DFT results

Compound & Symmetry & Case & Theory & Result & experimental value \\
\hline
wurtzite BP & - & -0.5% biaxial strain in the (0001) plane & PBE & lowest optical phonon at the zone centre (negative if imaginary) 215.6 cm⁻¹ & - \\
LaV2BiO6 & R32 & - & CHGNet 0.3.0 (machine-learned potential) & lowest optical phonon at the zone centre (negative if imaginary) -51.56 cm⁻¹ & - \\
Ta$_{3}$Hf$_{2}$C$_{5}$ & C2/m & - & SevenNet-0 (machine-learned potential) & lowest optical phonon at the zone centre (negative if imaginary) 76.59 cm⁻¹ & - \\
GaAlN2 & P3m1 & -0.8% biaxial strain in the (0001) plane & PET-OMAD-S (machine-learned potential) & lowest optical phonon at the zone centre (negative if imaginary) 171.1 cm⁻¹ & - \\
ScAlO$_{3}$ & R32 & - & MACE-MPA-0+D3(BJ) (machine-learned potential) & lowest optical phonon at the zone centre (negative if imaginary) 203.6 cm⁻¹ & - \\
rocksalt LiCl & Fm$\bar{3}$m & +1% uniaxial strain along [111] & PET-MAD-S 1.6 (machine-learned potential) & lowest optical phonon at the zone centre (negative if imaginary) 184.6 cm⁻¹ & - \\
Mg$_{2}$CdZnO$_{4}$ & P4/mmm & -1% biaxial strain in the (100) plane & MACE-MPA-0 (machine-learned potential) & lowest optical phonon at the zone centre (negative if imaginary) 88.38 cm⁻¹ & - \\
Sr$_{2}$Hg$_{2}$CTe & P$\bar{6}$ & - & MACE-MPA-0 (machine-learned potential) & lowest optical phonon at the zone centre (negative if imaginary) -134.6 cm⁻¹ & - \\
ZrVCN & P4/mmm & - & MACE-MPA-0 (machine-learned potential) & lowest optical phonon at the zone centre (negative if imaginary) 129.0 cm⁻¹ & - \\
ZrPtS$_{4}$ & - & atomically thin sheet, +2% uniaxial strain in its plane, at right angles to a shortest lattice vector, other dimensions held & PBEsol & lowest optical phonon at the zone centre (negative if imaginary) -131.9 cm⁻¹ & - \\
Ti2ZnN2 & P4mm & - & PBE & lowest optical phonon at the zone centre (negative if imaginary) 77.35 cm⁻¹ & - \\
orthorhombic La$_{2}$Ti$_{2}$O$_{7}$ & Cmc2$_{1}$ & -1.5% biaxial strain in the (010) plane, other dimensions held & PBEsol & lowest optical phonon at the zone centre (negative if imaginary) 47.74 cm⁻¹ & - \\
ordered W$_{0.5}$Mo$_{0.5}$Se$_{2}$ & - & atomically thin sheet, +4% biaxial strain in its plane & PBE & lowest optical phonon at the zone centre (negative if imaginary) 92.23 cm⁻¹ & - \\
W4Mo & R-3m & +2% biaxial strain in the (0001) plane & PBEsol & lowest optical phonon at the zone centre (negative if imaginary) 158.1 cm⁻¹ & - \\
MgCd2ZnSe4 & Amm2 & -2.4% uniaxial strain along [100] & PBEsol & lowest optical phonon at the zone centre (negative if imaginary) 32.84 cm⁻¹ & - \\
Al4AsSb3 & P3m1 & - & PBE & lowest optical phonon at the zone centre (negative if imaginary) 41.82 cm⁻¹ & - \\
TiSi & Cmmm & +1.6% biaxial strain in the (010) plane & PBE & lowest optical phonon at the zone centre (negative if imaginary) 149.9 cm⁻¹ & - \\
TaNb$_{2}$C$_{3}$ & R32 & +3% uniaxial strain along [0001] & PET-MAD-S 1.6 (machine-learned potential) & lowest optical phonon at the zone centre (negative if imaginary) 127.7 cm⁻¹ & - \\
PbSnO$_{3}$ & R32 & - & PBE & lowest optical phonon at the zone centre (negative if imaginary) 48.51 cm⁻¹; mean electronic relative permittivity 6.345; long-wavelength refractive index (mean over directions) 2.519 & - \\
CaSO$_{4}$ & F$\bar{4}$3m & -1% uniaxial strain along [111] & PBE & lowest optical phonon at the zone centre (negative if imaginary) -41.31 cm⁻¹; mean electronic relative permittivity 1.835; long-wavelength refractive index (mean over directions) 1.355; birefringence (extraordinary less ordinary index) -0.002 & unstrained CaSO4 (anhydrite, Cmcm): electronic permittivity 2.5 (polycrystal, at optical frequencies), refractive index 1.569 (at 589 nm), size of the birefringence 0.044 (at 589 nm, gamma minus alpha) \\
TiO$_{2}$-II & - & +1.6% uniaxial strain along [001] & GFN1-xTB (tight binding) & lowest optical phonon at the zone centre (negative if imaginary) 131.9 cm⁻¹ & - \\
cubic SrTiO$_{3}$ & Pm$\bar{3}$m & +3% biaxial strain in the (001) plane & PET-OMat-S (machine-learned potential) & lowest optical phonon at the zone centre (negative if imaginary) -260.9 cm⁻¹ & - \\
ordered NaCl$_{0.5}$Br$_{0.5}$ & R$\bar{3}$m & +1% biaxial strain in the (10-10) plane & PBE & lowest optical phonon at the zone centre (negative if imaginary) 81.54 cm⁻¹; mean electronic relative permittivity 2.657; long-wavelength refractive index (mean over directions) 1.630 & - \\
AuCu3-type ScIn$_{3}$ & Pm$\bar{3}$m & -3.6% uniaxial strain along [111] & PBEsol & lowest optical phonon at the zone centre (negative if imaginary) 89.67 cm⁻¹ & - \\
ordered In$_{0.5}$Al$_{0.5}$N & P4/mmm & - & PW91 & lowest optical phonon at the zone centre (negative if imaginary) -159.8 cm⁻¹ & - \\
Al$_{3}$PAs$_{2}$ & Imm2 & - & PET-OMat-S (machine-learned potential) & lowest optical phonon at the zone centre (negative if imaginary) 94.98 cm⁻¹ & - \\
B2 ScRu & Pm$\bar{3}$m & -0.75% biaxial strain in the (001) plane & PBE & lowest optical phonon at the zone centre (negative if imaginary) 213.1 cm⁻¹ & - \\
InGaAl2N4 & P-42m & [110], [001] shear strain component = +4.5% & PBEsol & lowest optical phonon at the zone centre (negative if imaginary) 152.7 cm⁻¹; mean electronic relative permittivity 5.749; long-wavelength refractive index (mean over directions) 2.398 & - \\
Li3Bi & P63/mmc & -2.4% uniaxial strain along [0001], other dimensions held & PBE & lowest optical phonon at the zone centre (negative if imaginary) 37.07 cm⁻¹ & - \\
Ag$_{7}$Mg & P$\bar{6}$m2 & - & PET-OMat-S (machine-learned potential) & lowest optical phonon at the zone centre (negative if imaginary) 71.42 cm⁻¹ & - \\
D022 NbAl$_{3}$ & - & +2.25% biaxial strain in the (001) plane, other dimensions held & MACE-MPA-0 (machine-learned potential) & lowest optical phonon at the zone centre (negative if imaginary) 167.8 cm⁻¹ & - \\
Ta3SbO10 & Pm & - & MACE-MPA-0 (machine-learned potential) & lowest optical phonon at the zone centre (negative if imaginary) 39.10 cm⁻¹ & - \\